| formula | symmetry | case | method | remark | result |
|---|---|---|---|---|---|
| Im-3 IrP3(100) on Fm-3m NaBr(100) | - | - | r2SCAN+rVV10 with HSE06 band edges | - | hole barrier from IrP₃ into NaBr 2.09 eV; electron barrier from NaBr into IrP₃ -2.56 eV |
| Cu (111) bonded to orthorhombic perovskite-structured CaSnO₃ (001) | - | - | r2SCAN+rVV10 | this method failed a lab check: a work of adhesion's change between two substrates | work of separation 1.44 J/m²; work of adhesion (limited to the metal's work of cohesion) 1.44 J/m²; wetting angle θ 103 degrees |
| Li2PtAl | F-43m | (331) surface | r2SCAN | - | surface energy σ 1.05 J/m² |
| film of Xe (100) [Fm3̄m] on ScF₃ (110) [Pm3̄m] | - | - | r2SCAN+rVV10 | - | work of separation 0.0603 J/m²; minimum interfacial distance 3.37 angstrom; interface dipole Δ -0.00872 eV |